compound	case	method	remark	initial-state Ge 2p binding-energy shift caused by the defect (one atom 3.7 Å from the defect's centre) [eV]
GeO2 film on the Ge(001) substrate	interstitial H (charge -1; 3.9 Å into the amorphous GeO2 from the interface; nearest its centre are H at 0.0 Å, H at 0.7 Å and O at 2.5 Å) in a stack	PBEsol on HSE06 geometries	atoms' shifts narrowly missed their lab check; one small model of the interface; a bond of the stack has broken	-0.11